Calculated properties

methylated amorphous SiO2 (a model of SiOCH), with 2.8 Si-CH3 and 1.4 OH per nm², trichloro(cyclopentadienyl)hafnium adsorbed, 1.45 nm² cell by ωB97M-V//r2SCAN+rVV10 (remark: not checked against measurements; one patch of a glass that a learned potential made; the slab may have a lower form) → molecular adsorption energy (negative if bound) -0.89 eV